Calculated properties

## Sc2Te3 (C2/c), start: r²SCAN
GW (G₀W₀@r2SCAN) results
calculated band gap Eg: 1.09 eV

## Sc7O6N2 (Cmcm)
r2SCAN results
calculated band gap Eg: 0.00 eV

## La2Ir (Pnma)
revTPSS results
calculated band gap Eg: 0.00 eV

## Al2WO6 (P4_2/mnm)
HSE06 results
calculated band gap Eg: 3.14 eV